PET-OMat-S (machine-learned potential) gives MgSnN2 in P-6m2 a ΔHf of -0.24 eV per atom.
HSEsol gives PdF2-type magnesium fluoride a calculated bandgap energy of 9.18 eV. Experiment gives MgF2 (P42/mnm) a band gap of 12.2 eV.
MACE-MPA-0 (machine-learned potential) predicts that Mg2ZnO3 in P-3m1 has a ΔHf of -2.37 eV per atom.
DFT-PBE predicts that AlBN2 in R3m has a lowest zone-center optical phonon frequency (negative if imaginary) of 304.4 1/cm.
DFT-PBEsol predicts that In2AlP2As in P3m1 has a calculated bandgap energy of 0.55 eV.
DFT-r2SCAN gives ZnSnO2 in P4mm (remark: doubtful) a hole effective mass (harmonic mean over directions) of 1.100 m_0.
DFT-PBEsol gives NiMoSi in P-62m (at 3 GPa) a cell length a of 7.042 Å, a c-axis length of 2.650 Å, a D_calc of 7.998 g/cm^3, an avg. NN distance rNN of 2.516 Å and a mean bond length between the Ni site and its 11 nearest neighbours of 2.647 Å.
DFT-PBEsol gives ScAl2N3 in P63mc (remark: without LO-TO splitting) a highest optical phonon frequency at Γ of 809 1/cm.